Formula, Space group, System, Theory, Remark, Substitution energy E_sub [eV]
trigonal ordered ZnS₀.₂₅Te₀.₇₅, P3m1, "Ga(Zn) center (site 4 of 4), 1 in 16", OFR2, doubtful: it includes the strain energy of another functional's geometry, 1.21
orthorhombic Ba1 Ca1 Ge1, Pnma, "Bi(Ca) center, 1 in 8", r2SCAN, -, 0.71
tetragonal Ag2 As1 Ba1 Bi1, P4/nmm, "Rb(Ba) center, 1 in 8", PBEsol, doubtful, 1.72
tetragonal Pt1 Rh2 Sc1, P4/mmm, "Ti(Sc) center, 1 in 8", r2SCAN, -, 0.13
orthorhombic Hg3 S2 Se2 Zn1, Pmm2, "I(S) center (next to 4 Hg), 1 in 8", r2SCAN+SOC, doubtful: it includes the strain energy of another functional's geometry, 0.36
monoclinic Rb1 Sb1, P2₁/c, "Bi(Sb) center (8-fold site), 1 in 16", PET-OMat-S (machine-learned potential), -, 0.22
monoclinic Ag2 Cu1 Ni1 O4, P2/m, "Mg(Ni) center, 1 in 4", PBEsol, -, -3.51
triclinic As4 Hf3 Ni4, P1, "Sn(As) center (site 1 of 4), 1 in 12", optB88-vdW, doubtful: it includes the strain energy of another functional's geometry, 1.36
triclinic ordered Si₃.₅Ge₁.₅C₂, P1, "B(C) center (site 1 of 4), 1 in 8", HSE06, -, -0.37
trigonal ordered InSe₀.₅S₀.₅, P3m1, "Te(Se) center (site 2 of 3), 1 in 9", SCAN+rVV10, doubtful: it includes the strain energy of another functional's geometry, 0.65
D019 Ti₃In, P6₃/mmc, "Na(Ti) center, 1 in 18", N12, -, 2.09
cubic Hf3 La2 O9, I23, "In(Hf) center, 1 in 6", r2SCAN+D3(BJ)-ATM, -, 7.97
triclinic N1 Zn1 Zr6, P1̄, "Hf(Zr) center (13-fold site), 1 in 18", HSE06, -, 0.06
Pb3O4, P42/mbc, "Nb substituting for Pb (6-fold site), 1 in 12", PBEsol, doubtful: the cell isn't fully relaxed, -5.85
monoclinic Ag3 Cu1 Pd4, C2/m, "Hg(Ag) center (next to 4 Ag and 8 Pd), 1 in 12", r2SCAN, -, -0.32
Ta3Zn2N, P4132, "Hf substituting for Ta, 1 in 12", r2SCAN, -, -0.21
orthorhombic Au3 Ca2 Sn1 Zn4, C222, "Ni(Au) center (8-fold site), 1 in 9", PBEsol, -, 0.55
monoclinic Cd1 Hg2 S3, Cc, "Br(S) center (site 3 of 3), 1 in 18", SCAN+rVV10, doubtful: it includes the strain energy of another functional's geometry, -0.04
L12 Pd3Sn, Pm-3m, "Sb substituting for Pd, 1 in 24", LDA, doubtful: it includes the strain energy of another functional's geometry, 1.38
tetragonal Ag1 La4 Zn3, P4/mmm, "Zr(La) center (next to 4 Ag, 6 La and 4 Zn), 1 in 16", r2SCAN, -, 0.66
Zr2AgS4, I41/amd, "Sc substituting for Zr, 1 in 8", AM05, -, -0.80
Mg6ZnAl, P-6m2, "Sn substituting for Al, 1 in 6", PET-OMat-S (machine-learned potential), -, -0.38
hexagonal In1 S2 Sc1, P6₃/mmc, "Te(S) center, 1 in 16", PBEsol, -, 1.25
trigonal Ga5 In1 S6, P3m1, "Pb(In) center, 1 in 4", MS-B86bl, doubtful: it includes the strain energy of another functional's geometry, 1.83
monoclinic F5 Ga1 Ti1, C2/c, "La(Ti) center, 1 in 4", r2SCAN, doubtful: it includes the strain energy of another functional's geometry, -3.51
monoclinic Mo1 Se10 Ta4, Cm, "Sb(Ta) center (site 3 of 4), 1 in 12", rev-vdW-DF2, doubtful: it includes the strain energy of another functional's geometry, 3.80
tetragonal Mo1 N1 Ta1, P4/nmm, "Ca(Ta) center, 1 in 8", SevenNet-l3i5 (machine-learned potential), -, 0.95
orthorhombic ordered MoS₁.₅Te₀.₅, Pmm2, "Fe(Mo) center (site 4 of 4), 1 in 8", vdW-DF-C09, doubtful: it includes the strain energy of another functional's geometry, 2.80
monoclinic ordered AlAs₀.₃₇₅Sb₀.₆₂₅, Pm, "P(Sb) center (site 2 of 4), 1 in 20", HSE06, -, -0.62
hexagonal Hf1 Ni6 Ta1, P6̄m2, "Al(Ni) center (site 1 of 2), 1 in 18", PBEsol, -, 0.46
TiTa6Nb2, P-3m1, "Mn substituting for Nb, 1 in 8", r2SCAN, doubtful, 0.51
rhombohedral Au1 Mg2 Zn3, R3̄m, "Cu(Mg) center, 1 in 8", PBEsol, doubtful, 0.74